Calculated properties

Formula	Space group	System	Theory	Result	lab value
TaWTe4	P-6m2	-	rev-vdW-DF2	density 9.250 g/cm3; average nearest-neighbor distance 2.770 Å; cell length a 3.604 Å; c 13.96 Å; mean distance between the tellurium site and the 3 closest atoms 2.770 Å	-
polar orthorhombic HfO2	Pca21, no. 29	-	DFT-HSE06	computed bandgap energy 6.07 eV	HfO2 (phase not stated): band gap = 6.0 eV
SnHg2SeTe2	P3m1, no. 156	-	rev-vdW-DF2	formation energy from the elements -0.17 eV per atom	-
Mg2Bi	Fm-3m	-	DFT-r2SCAN	lowest q = 0 optical phonon frequency ν_opt (minus sign if imaginary) 145.6 cm-1	-
Na2HCl	P4/mbm, no. 127	-	PET-OMAD-S (machine-learned potential)	formation energy from the elements -0.88 eV per atom	-
TiSiO4	Cmmm, no. 65	-2.25% uniaxial deformation along [100]	DFT-PBE	V/N 9.2 Å^3/atom	-
thortveitite-type Mg2As2O7	C2/m	+2% uniaxial strain along [100], other dimensions held	DFT-r2SCAN	strain energy 2.077 meV per atom; stress along the uniaxial loading direction (positive for tension) 3.232 GPa	-
TiSi4C5	I-4m2, no. 119	-	DFT-PBEsol	density 3.374 g/cm3; average nearest-neighbor distance 1.902 Å; cell length a 3.116 Å; c 22.32 Å; mean distance between the titanium site and the 4 closest atoms 2.009 Å	-